Calculated properties

Formula & Symmetry & Functional & Formation energy from the elements [eV atom⁻¹] \\
\hline
In$_3$ZnZr$_5$ & P6$_3$/mcm & DFT (r2SCAN) & -0.39 \\